Computed values

r2SCAN+rVV10 gives Ca$_{10}$CuAg intermetallic (space group I4/mmm, No. 139) (biaxially strained by -2.4% in the (110) plane) a D(E) averaged from about 0.4 eV below to about 0.4 eV above E$_{F}$ of 0.943 states/eV per atom, an energy relative to the unstrained structure of 5.929 meV per atom and a half-trace of the in-plane stress tensor (compression negative) of -1.170 GPa.
rVV10 predicts that TiVS$_{2}$Se$_{2}$ (space group P$\bar{3}$m1, No. 164) has an elastic tensor component C$_{13}$ of 15.65 GPa, an elastic tensor component C$_{33}$ of 48.40 GPa, an elastic tensor component C$_{44}$ of 14.67 GPa, a maximum site-projected spin moment of 0.854 μB and a Poisson's ratio ν$_{H}$ in the Hill approximation of 0.227.
LDA gives ordered GaSe$_{0.5}$S$_{0.5}$ (space group R3m, No. 160) (uniaxially strained by -0.5% along [1$\bar{1}$00]) a volume per atom of 22.1 Å^3/atom.
PET-OMAD-S (machine-learned potential) gives B2 SrCd a v$_{L}$ (polycrystal) of 3.102 km s⁻¹, a v$_{t}$ (polycrystal) of 1.801 km s⁻¹ and a θ$_{D}$ from elastic constants of 189.0 K.